At the r2SCAN+rVV10 level, a C atom (in a molecule with no bond to the surface; bonded to 3 H and Si; one of 3 alike) of intact adsorbed SiMe3(OEt) on amorphous SiO2 with 4.1 OH per nm² (coverage 0.69 per nm²) (remark: one small patch, and a learned potential made the glass; the surface is metastable, as it has a lower form) shows a length of the C–H bond of 1.09 Å, a length of the C–Si bond of 1.86 Å and a z coordinate relative to the highest non-hydrogen atom of the slab without adsorbate of 1.6 Å.